First-principles data

tetragonal CdSe5Sn4 (space group I4/m, No. 87), under biaxial strain of +0.75% in the (001) plane; rMS-RPBEl (remark: doubtful: the cells may differ in a second way, such as a distortion that only some of them made, so their differences needn't come from the stated change); E(ε) − E(0) 0.676 meV atom⁻¹; average in-plane stress (σ_xx + σ_yy)/2 (tensile > 0) 0.845 GPa
monoclinic F7FeNiSr (space group C2, No. 5); PBE+U; heat of formation -3.0 eV per atom
tetragonal NbSn4Ta (space group I422, No. 97), under biaxial strain of +1.5% in the (110) plane; DFT-r2SCAN; density of electronic states g(E) within roughly 0.2 eV on either side of the Fermi level 0.568 states/eV per atom; E(ε) − E(0) 7.203 meV atom⁻¹; average in-plane stress (σ_xx + σ_yy)/2 (tensile > 0) 3.262 GPa
rhombohedral As4Ga3N4Sb5 (space group R3m, No. 160); DFT-PBEsol; cell volume per atom 22 Å³ per atom
tetragonal Hf4Ni5Zr (space group P4/mmm, No. 123); PET-OMat-S (machine-learned potential); cell volume per atom 16 Å³ per atom
tetragonal Al2Ta5W (space group P-4m2, No. 115); DFT-HSE06; density of electronic states g(E) within roughly 0.2 eV on either side of the Fermi level 1.105 states/eV per atom
trigonal Cd3Mg3Se2Te4 (space group P3m1, No. 156); MACE-MPA-0 (machine-learned potential); min. optical phonon freq. at Γ (imag. as negative) 19.64 1/cm
tetragonal Ag3Au2 (space group I4/mmm, No. 139); SevenNet-l3i5 (machine-learned potential); min. optical phonon freq. at Γ (imag. as negative) 41.61 1/cm
tetragonal CeInLi2 (space group P4/mmm, No. 123), shear strain of +3% between the [001] and [100] directions; MS0; density of electronic states g(E) within roughly 0.2 eV on either side of the Fermi level 1.130 states/eV per atom; Fermi-surface average of v_F 2.596 10⁵ m/s; E(ε) − E(0) 2.117 meV atom⁻¹
monoclinic BrClGa2Te2 (space group Cm, No. 8); MS-PBEl (remark: doubtful); effective mass of electrons 0.39 m_0
orthorhombic Ag2Ca3Ir2N2Sr (space group Fmmm, No. 69); DFT-r2SCAN; ρ_calc 6.934 g/cc; mean nearest-neighbour distance 2.419 angstrom; a 7.533 angstrom; lattice constant b 10.21 angstrom; lattice parameter c 10.42 angstrom; average distance from the Ir site to its 2 nearest neighbors 1.884 angstrom
cubic SrSnO3 (space group Pm-3m), +1.5% biaxial strain in the (111) plane; BLYP+D3(BJ); E(ε) − E(0) 5.113 meV atom⁻¹; average in-plane stress (σ_xx + σ_yy)/2 (tensile > 0) 3.818 GPa
tetragonal Co2MoNi (space group I-4m2, No. 119); DFT-PBEsol; density of electronic states g(E) within roughly 0.2 eV on either side of the Fermi level 1.180 states/eV per atom; Fermi-surface average of v_F 1.995 10⁵ m/s; near-E_F spin polarization -40.26 %; maximum local spin moment 0.667 Bohr magnetons
YAgTe2 (space group P-3m1); DFT-r2SCAN; heat of formation -1.1 eV per atom
trigonal Pt3S3Se7Ti2 (space group P3m1, No. 156), shear strain of +5.4% between the [11-20] and [1-100] directions; HSE06+D3(BJ); density of electronic states g(E) within roughly 0.4 eV on either side of the Fermi level 0.108 states/eV per atom
tetragonal Au4MgP2 (space group P42/mnm, No. 136); PBEsol+D3; computed E_gap 0.0 eV